Computed values

We ran PBE0-D3(BJ) on gaseous MoCl3 and found that its E(BS doublet) − E(quartet) is 64.0 kJ/mol.